DFT results

compound, space group, case, theory, remark, result
one Cl atom on free-standing graphene with a single C vacancy whose 3 rim atoms are replaced by N, -, -, rev-vdW-DF2 on r2SCAN+rVV10 geometries, barely checked against measurements, "binding energy at the most stable site (relative to the free atom, positive if bound) 1.52 eV; ΔE relative to ½ Cl2, deepest site -0.10 eV; lowest-energy-site energy relative to adsorption on the pristine layer -0.45 eV"
Mo, #229, "substitutional-interstitial Cu-O pair (Cu on the Mo site), 108-atom host supercell, defects separated by 2.66 Å, no host atom adjacent to both, 5 molybdenum atoms next to the oxygen", RPBE on rescaled r2SCAN geometries, "not checked against measurements; the interaction reaches far, so further shells and periodic images may matter", Eb (positive if bound) 0.510 eV
Ru, #194, "substitutional-interstitial Si-O pair (Si on the Ru site), cell with 96 lattice sites, defect–defect distance 3.19 Å, 2 bridging host atoms, O 4-fold coordinated to Ru", r2SCAN, not checked against measurements; may not be converged with the k-mesh, Eb (positive if bound) -0.024 eV
"one Cr atom on free-standing monolayer 1H-MoS2 with two S vacancies, one in each face and as close as they can be, at 4% biaxial tension", -, -, rev-vdW-DF2 on r2SCAN+rVV10 geometries, the same calculation in r2SCAN+rVV10 missed its lab check, "binding energy at the most stable site, relative to the free atom (positive = bound) 3.01 eV; energy of the transition state for crossing the sheet, with the free atom as zero -1.56 eV; energy change from an adatom on the pristine sheet to the most stable site -1.22 eV; transition-state energy for passing through the sheet, relative to an adatom on the pristine sheet 0.22 eV"
Al, Fm-3m, "N-O pair (interstitial N and interstitial O), 108-site supercell, 3.24 Å apart, sharing no host neighbours, N beside 4 Al, O beside 4 Al", RPBE on rescaled r2SCAN geometries, "not checked against measurements; the interaction reaches far, so further shells and periodic images may matter", Eb (positive if bound) 0.071 eV
RuAl, #221, "pair of nitrogen and oxygen interstitials, structure type: CsCl, supercell size: 108 sites", r2SCAN, "not checked against measurements; the interaction reaches far, so further shells and periodic images may matter", E_bind for the most energetically favourable geometry found (positive if bound) -0.086 eV
"one Y atom on free-standing monolayer 1T-PtSe2 with two Se vacancies, one in each face and as close as they can be", -, -, RPBE on r2SCAN+rVV10 geometries, the same calculation in r2SCAN+rVV10 missed its lab check; a lower state that displaces an atom of the sheet isn't counted, "binding energy at the most stable site, relative to the free atom (positive = bound) 6.05 eV; energy change from an adatom on the pristine sheet to the most stable site -2.52 eV"
Rh, Fm-3m, "C-O pair (interstitial C and interstitial O), 108-site supercell, 2.24 Å apart, sharing 3 host neighbours, C beside 6 Rh, O beside 4 Rh", r2SCAN, not checked against measurements; may not be converged with the cell's size, Eb (positive if bound) -1.415 eV
single Zr atom on freestanding 1H-phase MoTe2 monolayer with two Te vacancies on opposite faces at nearest sites, -, -, rev-vdW-DF2 on r2SCAN+rVV10 geometries, "the same calculation in r2SCAN+rVV10 missed its lab check; at its deepest site the atom has taken the place of one Mo, which it pushed off", "binding energy at the most stable site, relative to the free atom (positive = bound) 6.31 eV; energy change from an adatom on the pristine sheet to the most stable site -3.91 eV"
NiAl, #221, "off-center C_Ni paired with off-center O_Ni, CsCl-type structure, 108-site supercell, pair separation 2.79 Å (ideal site separation 4.05 Å), 2 shared host neighbours, C coordinated by 1 Ni and 4 Al, O by 4 Al and 1 Ni", r2SCAN, not checked against measurements; the lone C has another site of nearly the same energy; may include binding to the vacancies beside the guests, Eb (positive if bound) 0.458 eV
isolated V atom on substrate-free 1H-WS2 single layer with two side-by-side through-thickness S divacancies, -, -, r2SCAN+rVV10, this method missed its lab check; a lower state that displaces an atom of the sheet isn't counted, "binding energy at the most stable site, relative to the free atom (positive = bound) 4.09 eV; most favourable site energy per V atom relative to bulk V 0.82 eV; energy change from an adatom on the pristine sheet to the most stable site -2.15 eV"
"1H-WSe2 monolayer, free-standing, with two side-by-side Se vacancies in the upper Se plane and one Pb atom", -, -, HSE06+rVV10 on r2SCAN+rVV10 geometries, the same calculation in r2SCAN+rVV10 missed its lab check, "binding energy at the most stable site, relative to the free atom (positive = bound) 3.41 eV; energy of the transition state for crossing the sheet, with the free atom as zero 2.66 eV; energy change from an adatom on the pristine sheet to the most stable site -2.46 eV; transition-state energy for passing through the sheet, relative to an adatom on the pristine sheet 3.61 eV"